DFT results

CN adlayer on the Si/Ti-terminated Ti5Si3(0001) surface, surface cell area 1.44 nm² / rev-vdW-DF2 (remark: the program warned about an electronic state) / work function (4.2 per nm²) 4.97 eV / mean Bader charge per adsorbate (4.2 per nm²) -1.94 e
α-cristobalite SiO2(101) surface with 4.9 single silanol groups per nm², band of the Hf-H stretch of HfH bonded to five C, N and O (one mode per cell) at the reacting site after the step O-Hf(C5H5)(NMe2)2* → O-HfH(C5H5)(NMe2)* + MeN=CH2 (earlier: HfCp(NMe2)3 binds at O-H and loses NMe2 as HNMe2), cell area 1.6 nm² / rev-vdW-DF2 (remark: the product may have lower forms) / mean length of the stretching bonds 1.905 Å
amorphous Al2O3 surface bearing 7.2 OH groups per nm², reaction O-H* + HfCpCl3 → O-HfCl3* + CpH (HfCpCl3 = trichloro(cyclopentadienyl)hafnium), 1.11 nm² supercell / ωB97M-V//r2SCAN+rVV10 (remark: not checked against measurements; one patch of a glass that a learned potential made; other bonds change too; the slab has a lower form) / reaction energy (from the separated reactants to the adsorbed products) -1.21 eV / reaction energy (from the separated reactants to the separated products) -0.68 eV / desorption energy of the gaseous product 0.53 eV
Cl interstitial in amorphous In-Ga-Zn-O (In:Ga:Zn = 3:2:1), charge -1, as a chloride ion, with Cl bonded to In at 2.56 Å, Zn at 2.64 Å, In at 2.94 Å / r²SCAN (remark: a learned potential made the glass) / highest harmonic wavenumber of the defect's atoms, with the host held 234 cm-1 / Bader charge of that Cl -0.64 e
InGaZnO4 (space group P2/m), Tc on Ga's site, with its cations ordered, in its lowest form at each charge / HSE (remark: the supercell may bias an open shell's anisotropy; not checked against measurements) / change in formation energy at a hydrostatic volume change of -1.5% (charge 0) 112 meV / change in formation energy at a hydrostatic volume change of +1.5% (charge 0) -111 meV / change in formation energy at -2% biaxial strain in the (001) plane (charge 0) 225 meV / change in formation energy at +2% biaxial strain in the (001) plane (charge 0) -177 meV / change in formation energy at -1% strain under uniaxial stress along [100] (charge 0) -3 meV / change in formation energy at +1% strain under uniaxial stress along [100] (charge 0) 1 meV
bare W(110), Mo atom (in C8H22MoN4; bonded to H and 4 N, and to 2 W of the surface) of reacted Mo(NMe2)4 (split into C8H22MoN4 (on W) and 2 × H (on W)), coverage 0.88 per nm² / r2SCAN ΔSCF on r2SCAN+rVV10 geometries (remark: its lab check passed, but had no case like this; its calibration, in a metal, may not carry over; other products may be lower; less sure for a transition metal in a compound) / core-level Mo 3d5/2 binding energy (from the Fermi level, calibrated to one measured line) 228.08 eV
Cd-substituted wurtzite ZnO (41.7% cation-site substitution), stress-free, single Zn28Cd20O48 special quasirandom structure, lowest-barrier path found without constraints for polarization reversal in 48 formula units / r2SCAN+rVV10 (remark: not checked against measurements) / switching barrier 53.2 meV per formula unit
gaseous GaMe2(OSiH3)⁺, doublet, cation of: dimethyl(siloxo)gallium / ωB97X-D3(BJ) / highest Hirshfeld spin population on one methyl ligand 0.68 / Hirshfeld spin population on the siloxo ligand 0.08